Calculated properties

compound  space group  case  method  remark  result
CaRu2BGe2  P4/mmm  -  PBEsol+DMFT  -  maximum dynamically screened moment of a d shell in the paramagnetic state 0.075 Bohr magnetons; instantaneous d-shell moment (maximum over sites) 1.433 Bohr magnetons
Mg$_6$YAg$_4$  P$\bar{6}$m2  Ca incorporated on the Mg sublattice (4-fold site), 1 of 18 replaced  PBEsol  -  ΔE$_{sub}$ 0.23 eV
ordered SrCuSi$_{0.75}$Ge$_{1.25}$  Cm  -  PBEsol  -  density 5.575 g/cm³; mean distance to the closest neighbouring atom 2.602 Å; unit-cell edge length a 8.768 Å; cell parameter along the b axis 8.131 Å; c-axis lattice parameter 9.059 Å; conventional-cell β 104.0 °
tetragonal SiS$_2$  I$\bar{4}$2d  -  MACE-MPA-0 (machine-learned potential)  -  G$_H$ 17.46 GPa; aggregate Young's modulus Y (VRH) 42.81 GPa; elastic stiffness constant C$_{11}$ 48.05 GPa; elastic stiffness constant C$_{12}$ 0.51 GPa; elastic stiffness constant C$_{13}$ 24.57 GPa; elastic stiffness constant C$_{33}$ 54.32 GPa
Sn4S3Se2Te3  P3m1  neutral S-on-Sn antisite (site 2 of 4), 36-atom cell, from the pure elements  vdW-DF  doubtful: it includes the strain energy of another functional's geometry  ΔE$_f$ 0.96 eV
SrMg4AgZn2  R-3m  Au substituting for Ag, 1 in 4  PET-MAD-S 1.6 (machine-learned potential)  -  ΔE$_{sub}$ -0.95 eV
Ti7CN6  C2/m  neutral N vacancy (site 2 of 3), 42-atom cell  r2SCAN  -  mean outward relaxation of the nearest neighbours around the defect 0.084 Å; largest displacement of a host atom 0.093 Å
Pd$_9$GaSn$_2$  I4mm  neutral Pd vacancy (site 4 of 6), 24-atom simulation cell  r2SCAN  -  electronic density of states near the Fermi level (within about 0.4 eV) 0.374 states/eV per atom
Pd$_4$AuCu  -  (110) film, ~12 Å thick, outermost Au replaced by Ag  AM05  -  electronic density of states near the Fermi level (within about 0.2 eV) 1.305 states/eV per atom
RbBr$_2$Cl  P$\bar{1}$  I incorporated on the Br sublattice (4-fold site), 1 of 12 replaced  PBEsol  -  unit-cell edge length a 6.157 Å; cell parameter along the b axis 7.522 Å; c-axis lattice parameter 8.720 Å; average bond length at the dopant site (2 nearest neighbors) 2.636 Å; volumetric strain based on volume per atom 2.894 %
SrAu$_3$Ag$_2$  P6/mmm  Li incorporated on the Au sublattice, 1 of 18 replaced  r2SCAN  -  ΔE$_{sub}$ -0.31 eV
SrIn2Bi  -  (100) film, about 10 Å thick (on the ordered crystal's own axes), with Al for the outermost In  r2SCAN  -  theoretical band gap 0.00 eV
PuSe  Fm$\bar{3}$m  Ta incorporated on the Pu sublattice, 1 of 16 replaced  PBEsol  -  unit-cell edge length a 5.730 Å; average bond length at the dopant site (6 nearest neighbors) 2.753 Å; volumetric strain based on volume per atom -1.984 %
SrNi$_4$Ga$_2$  I4/mcm  (101) surface plane, 13.1 Å thin film  HSE06  -  electronic density of states near the Fermi level (within about 0.2 eV) 0.477 states/eV per atom
IrCo  R3m  -  PBEsol  not the ground state  unit-cell edge length a 2.635 Å; c-axis lattice parameter 49.80 Å
MgCdZn2S4  I-42m  Cu substituting for Zn, 1 in 8  r2SCAN  -  net spin magnetization integrated over the cell 1 Bohr magnetons; highest spin magnetic moment among all atomic sites 0.388 Bohr magnetons
LaScNi$_2$Sn$_2$  P$\bar{3}$m1  -  PBEsol  -  elastic stiffness constant C$_{33}$ 135.6 GPa; elastic stiffness constant C$_{44}$ 49.50 GPa; Poisson's ratio ν$_H$ in the Hill approximation 0.284
BiSbSSe$_2$  Cm  -  SCAN  -  hole eff. mass (directional harmonic avg.) 0.335 mₑ
Ti$_3$Cu$_3$S$_8$  R$\bar{3}$m  -  r2SCAN  -  theoretical band gap 0.00 eV
NiRhAgCu3  I4/mmm  -  r2SCAN  -  formation enthalpy 0.12 eV/atom
Sr2CuGe2  C2/m  (010) surface, 8.7 Å film  PBEsol  -  electronic density of states near the Fermi level (within about 0.2 eV) 0.593 states/eV per atom
Mn5Ir  P-62m  (10-10) surface, 7.6 Å film  OFR2  -  electronic density of states near the Fermi level (within about 0.2 eV) 1.278 states/eV per atom
Pb$_2$AsI  R3m  neutral native As interstitial, pure-element reservoirs, 28-atom supercell  AM05  doubtful: it includes the strain energy of another functional's geometry  ΔE$_f$ 1.15 eV
Ir$_5$Rh$_4$Co  P4/mmm  -  r2SCAN  doubtful  min. optical phonon freq. at Γ (imag. as negative) 58.97 cm-1
HgZn3Te4  P1  Sb substituting for Te (site 4 of 4), 1 in 16  HSE06  -  theoretical largest gap near E$_F$ 1.356 eV; theoretical HOMO-LUMO energy gap ΔE$_{HL}$ 0.000 eV
KGaPH  P3m1  As incorporated on the P sublattice, x_As = 11.1%  HISS  doubtful: differences from other cells or methods may come from unequal k-meshes, smearings or other settings  theoretical largest gap near E$_F$ 3.121 eV; theoretical HOMO-LUMO energy gap ΔE$_{HL}$ 3.121 eV
SrCu2O3  Cmmm  Br substituting for O (6-fold site), 1 in 18  vdW-DF3-opt2  -  electronic density of states near the Fermi level (within about 0.4 eV) 0.321 states/eV per atom
SrRu$_2$GeAs  I4mm  neutral As vacancy, pure-element reservoirs, 25-atom supercell  r2SCAN+SOC  doubtful: it includes the strain energy of another functional's geometry  ΔE$_f$ 4.71 eV
NbW$_2$S$_4$Te$_2$  Cm  sheet, 1 monolayer  rev-vdW-DF2  -  theoretical band gap 0.00 eV
Au2Cu  I4/mmm  (001) surface, 11.4 Å film  HSE06  doubtful: the k-mesh, or the interpolation on it, may be too coarse  work function 4.92 eV
TiNb$_4$Mo$_5$  P4/mmm  (110) surface plane, 4.5 Å thin film  HSE06  -  theoretical band gap 0.00 eV
TlCdF$_2$Cl  P4mm  Br incorporated on the Cl sublattice, x_Br = 25%  r2SCAN+rVV10  -  unit-cell edge length a 4.416 Å; c-axis lattice parameter 5.408 Å; mean distance between the dopant and the closest atom 2.637 Å; volumetric strain based on volume per atom 1.946 %